First-principles data

[DFT-r2SCAN] Sc3HfZn4 (P4/mmm): avg. Im ε_inter for λ from 800 to 2500 nm = 16
[r2SCAN+rVV10] CaLaAgTe2Se (Cmcm): electron DOS mass mde = 0.98 m0, NC (300 K) = 2.4e+19 per cm³, gap to the next-higher conduction band = 0.15 eV, effective hole mass = 0.69 m0, hole DOS effective mass = 0.66 m0, valence-band effective DOS at 300 K = 1.3e+19 per cm³